Computed values

* MoNi4Pd4 (space group I4/mmm): PBE crystal density 10.42 g/cm3, atomization energy per atom 4.46 eV per atom, N(E$_F$) 1.14 per eV per atom